Calculations on Ni substituting for Pt (Ni$_{Pt}$) in PdPt$_2$Ti$_2$ [P4/mbm] (1 in every 12 substituted) with PBEsol yield a N(E) within ~0.4 eV of E$_F$ of 0.724 states/eV per atom.
With HSE06, we obtain for a neutral Y antisite on the Mg site (Y$_{Mg}$) (site 2 of 2) in Mg$_6$TiY [P4/mmm] (simulation box of 32 atoms) a N(E) within ~0.4 eV of E$_F$ of 0.490 states/eV per atom, a spin polarization P close to the Fermi level of -10.91 %, a net spin magnetization integrated over the cell of 10.51 μB and a largest local magnetic moment (spin contribution) of 1.886 μB.
Calculations on Sb substituting for Ge in MgYGe [I4/mmm] (1 in 10) with r2SCAN yield a N(E) within ~0.4 eV of E$_F$ of 0.302 states/eV per atom.
Calculations on Sn substituting for As (Sn$_{As}$) in AsLa$_2$O$_2$PPd$_2$ [P4mm] (1 in every 4 substituted) with r2SCAN yield a N(E) within ~0.4 eV of E$_F$ of 0.344 states/eV per atom.